Simulation summary

Si₂GeN₄ (010) [No. 11], t_film = 7.4 Å / HSE06@PBE / computed band gap 2.34 eV
LiGaSSe (100) [No. 31], t_film = 3.9 Å / PBEsol / computed band gap 2.38 eV
ordered Hf₀.₅Zr₀.₅O₂ (010) [No. 59], t_film = 7.2 Å / HSE06@PBE / computed band gap 5.47 eV
tetragonal SrHfO₃ / PBE / computed band gap 4.02 eV; vs experiment: SrHfO3 (cubic perovskite, Pm-3m): band gap = 6.1 eV